Computed values

Q: What does BEEF-vdW on rev-vdW-DF2 geometries give for an ordered monolayer of the phosphonic acid C6H7O3P (R-PO(OH)2 → RPO3H* + H*, R = phenyl, H* on a surface anion) on bare wurtzite ZnO(10-10) (remark: this kind of calculation missed its lab check; at one density or more, protons moved, so the layer isn't quite the equation's product)?
A: The surface density that minimises the energy per adsorbed molecule (2.39, 2.98 and 3.98 compared) is 2.39 molecules/nm².

Q: What does r2SCAN+rVV10 on rev-vdW-DF2 geometries give for an ordered monolayer of the carboxylic acid C12H25NO2 (R-COOH → RCOO* + ½ H2, R = 11-aminoundecyl) on bare W(110) (remark: this kind of calculation missed its lab check; at one density or more, a carboxylate has bent over, and binds through its carbon too)?
A: The surface density that minimises the energy per adsorbed molecule (3.54, 4.04 and 4.72 compared) is 3.54 molecules/nm².

Task: estimate the rev-vdW-DF2 result for an ordered monolayer of the carboxylic acid C8H8O2 (R-COOH → RCOO* + H*, R = benzyl, H* on a surface anion) on (1̄11) face of bare monoclinic ZrO₂ (remark: this kind of calculation missed its lab check).
Answer: molecular surface concentration (2.25 or 4.51, whichever has the lower energy per molecule) 2.25 molecules/nm²

Q: What does BEEF-vdW on rev-vdW-DF2 geometries give for an ordered monolayer of the thiol C6HF5S (R-SH → RS* + H*, R = pentafluorophenyl, H* on a surface anion) on bare (101̄0) surface of AlN (remark: this kind of calculation missed its lab check)?
A: The surface density that minimises the energy per adsorbed molecule (2.59, 3.24 and 4.32 compared) is 2.59 molecules/nm².

Q: What does optB88-vdW on rev-vdW-DF2 geometries give for an ordered monolayer of the carboxylic acid C9H18O2 (R-COOH → RCOO* + ½ H2, R = octyl) on pristine Cu(110) (remark: this kind of calculation missed its lab check)?
A: The surface density that minimises the energy per adsorbed molecule (3.72, 4.46 and 5.58 compared) is 4.46 molecules/nm².

Q: What does BEEF-vdW on rev-vdW-DF2 geometries give for an ordered monolayer of the carboxylic acid C13H23F3O2 (R-COOH → RCOO* + ½ H2, R = 12,12,12-trifluorododecyl) on bare Ni(111) (remark: this kind of calculation missed its lab check)?
A: The surface density that minimises the energy per adsorbed molecule (3.21, 3.85 and 4.81 compared) is 3.21 molecules/nm².

Q: What does rev-vdW-DF2 give for an ordered monolayer of the carboxylic acid C5H10O2 (R-COOH → RCOO* + ½ H2, R = butyl) on bare (110) surface of RuAl (remark: this kind of calculation missed its lab check; r2SCAN+rVV10's magnetism here may be an artefact)?
A: The surface density that minimises the energy per adsorbed molecule (3.19, 3.99 and 5.32 compared) is 3.19 molecules/nm².

Task: estimate the BEEF-vdW on rev-vdW-DF2 geometries result for an ordered monolayer of the thiol C8H18S (R-SH → RS* + ½ H2, R = octyl) on bare θ-TaN(0001), ending in Ta (remark: this kind of calculation missed its lab check).
Answer: surface density that minimises the energy per adsorbed molecule (3.84, 4.48 and 5.38 compared) 3.84 molecules/nm²

Task: estimate the BEEF-vdW on rev-vdW-DF2 geometries result for an ordered monolayer of the phosphonic acid C18H39O3P (R-PO(OH)2 → RPO3H* + H*, R = octadecyl, H* on a surface anion) on bare tetragonal SrTiO3(001), SrO-ended (remark: this kind of calculation missed its lab check; at one density or more, protons moved, so the layer isn't quite the equation's product; at one density or more, includes a rearrangement of the surface).
Answer: surface density that minimises the energy per adsorbed molecule (2.2, 3.3 and 4.95 compared) 2.20 molecules/nm²

Task: estimate the optB88-vdW on rev-vdW-DF2 geometries result for an ordered monolayer of the amine C18H39N (R-NH2 → RNH2*, R = octadecyl) on pristine Al(111) (remark: this kind of calculation missed its lab check).
Answer: surface density that minimises the energy per adsorbed molecule (3.63, 4.15 and 4.84 compared) 3.63 molecules/nm²

Task: estimate the r2SCAN+rVV10 on rev-vdW-DF2 geometries result for an ordered monolayer of the phosphonic acid C12H11O3P (R-PO(OH)2 → RPO3H* + ½ H2, R = biphenyl-4-yl) on pristine Au(111) (remark: this kind of calculation missed its lab check; without the herringbone reconstruction).
Answer: surface density that minimises the energy per adsorbed molecule (3.43, 3.92 and 4.58 compared) 4.58 molecules/nm²

Task: estimate the BEEF-vdW on rev-vdW-DF2 geometries result for an ordered monolayer of the phosphonic acid C6H2F5O3P (R-PO(OH)2 → RPO3H* + ½ H2, R = pentafluorophenyl) on bare Pt(111) (remark: this kind of calculation missed its lab check; at one density or more, includes a rearrangement of the surface).
Answer: surface density that minimises the energy per adsorbed molecule (3, 3.75 and 4.28 compared) 3.75 molecules/nm²